With optB88-vdW//rev-vdW-DF2, we obtain for BN(C(CH₃)(NCH₃))(CH₃)_ad → Me-amd_ad + B_ad at the ruthenium (0001) surface (Me-amd: N,N'-dimethylacetamidinate) (remark: not checked against measurements) a ΔE_r (each adsorbed species calculated separately) of 0.66 eV.
Calculations on the bimolecular surface reaction of Al(CH₃)₂ and MoOF₄ adsorbates to Al(CH₃)₂F and MoOF₃ adsorbates on the (110) face of molybdenum with rev-vdW-DF2 (remark: this method puts whole depositions too far uphill; a pose with a barely broken bond is lower) yield a ΔE_r (each adsorbed species calculated separately) of -0.99 eV.